According to DFT (r2SCAN), CdBeSe$_{2}$ (Pmn2$_{1}$) has a conduction-band effective mass of 0.20 mₑ. At the r2SCAN+U level, K$_{2}$Fe$_{2}$O(BO$_{3}$)$_{2}$ (P321) shows a first-neighbor distance r(B–O) of 1.37 Å, a first-neighbor distance r(Fe–O) of 1.81 Å and a first-neighbor distance r(K–O) of 2.65 Å. At the DFT (r2SCAN) level, Zr$_{4}$CoAg (P4/mcc) shows a 4d-projected electron count per Zr site in the occupied bands of 3.1, a mean energy of the filled zirconium 4d states measured from the Fermi level of -1.47 eV, a 3d-projected electron count per Co site in the occupied bands of 7.9, a mean energy of the filled cobalt 3d states measured from the Fermi level of -2.07 eV, a 4d-projected electron count per Ag site in the occupied bands of 9.7 and a mean energy of the filled silver 4d states measured from the Fermi level of -5.68 eV. At the DFT (r2SCAN) level, Sr$_{2}$In$_{2}$Ga (C2/m) shows a worst-axis resistivity scaling figure of merit ρ$_{0}$ × λ of 81.7 ×10⁻¹⁶ Ω m². At the r2SCAN+U level, Pu$_{2}$Br$_{4}$F (R$\bar{3}$m) shows a L* of 44, an a* value of 0.00, a b* value of -4 and a chroma C* of 4. At the r2SCAN+U level, Nd$_{3}$Ti$_{4}$O$_{12}$ (Pnma) (remark: 4f levels left out) shows a calculated band gap of 0.78 eV. At the r2SCAN+rVV10 level, KLiCeSe$_{3}$ (P2$_{1}$/m) shows a calculated band gap of 1.04 eV. According to DFT (r2SCAN), CeRuIn$_{2}$ (Cmcm) has a L* of 76, an a* value of 1, a b* value of 4 and a chroma C* of 4. According to r2SCAN+U, BaSrCaFeO6 (F-43m) has a μ_Fe of 2.56 μB and a μ_O of 0.17 μB. According to DFT (r2SCAN), La2(SO4)3 (R-3c) has a m$_{h}$ (∥ ab) of 10 mₑ and an effective mass of holes in the c direction of 8.5 mₑ. According to DFT (r2SCAN), SrMg$_{9}$Ag$_{3}$ (C2/m) has an unscreened plasma frequency of 4.93 eV, a √⟨v_F²⟩ of 6.61 ×10⁵ m/s, a ρλ of 14.7 ×10⁻¹⁶ Ω m², a min. plasma freq. of 4.76 eV, a max. plasma freq. of 5.23 eV and a ρ$_{0λ}$ along the best axis of 13.5 ×10⁻¹⁶ Ω m². At the r2SCAN+rVV10 level, Sb$_{2}$Te$_{2}$S (Pnma) shows a ⟨V$_{Bader}$⟩(Sb) of 25.6 Å³, a ⟨V$_{Bader}$⟩(Te) of 39.5 Å³ and a ⟨V$_{Bader}$⟩(S) of 28.8 Å³.